First-principles data

With r²SCAN molecular dynamics, we obtain for the Si knock-on in ordered Si₀.₅Ge₀.₅ (F4̄3m, no. 216) (11.9 eV PKA bonded to 4 Ge, 144-atom supercell, 0 K, recoil along [-1 1 0.2], 43° from the direction to a bonded neighbor, impact parameter 0.5 Å relative to the Si atom 3.9 Å ahead, single trajectory) a time at which the potential energy reaches its maximum of 112.9 fs, a PKA displacement magnitude Δr at maximum E_pot of 4.12 Å, a shortest Ge-Ge interatomic distance in the supercell during the trajectory of 2.39 Å, a minimum Ge–Si distance reached in the cell of 1.90 Å and a shortest Si-Si interatomic distance in the supercell during the trajectory of 2.28 Å.

With r²SCAN molecular dynamics, we obtain for the Mg knock-on in MgO (Fm3̄m, no. 225) (PKA coordinated by 6 O, 184-atom supercell, 0 K, recoil direction [-1 -0.15 0.14], 12° from the direction to a bonded neighbor, impact parameter 0.4 Å with the O atom 2.0 Å ahead, single trajectory, PKA energy 81 eV) a time at which the potential energy reaches its maximum of 58.0 fs, a PKA displacement magnitude Δr at maximum E_pot of 3.18 Å, a shortest Mg-Mg interatomic distance in the supercell during the trajectory of 1.71 Å, a minimum Mg–O distance reached in the cell of 1.05 Å and a shortest O-O interatomic distance in the supercell during the trajectory of 1.52 Å.

Calculations on the Si knock-on in Si (Fd3̄m, no. 227) (PKA coordinated by 4 Si, 144-atom supercell, 0 K, recoil direction [-0.33 -0.95 -1], 49° from the direction to a bonded neighbor, impact parameter 0.9 Å with the Si atom 3.7 Å ahead, single trajectory, PKA energy 11.9 eV) with r²SCAN molecular dynamics yield a time at which the potential energy reaches its maximum of 100.2 fs, a PKA displacement magnitude Δr at maximum E_pot of 3.86 Å and a shortest Si-Si interatomic distance in the supercell during the trajectory of 1.96 Å.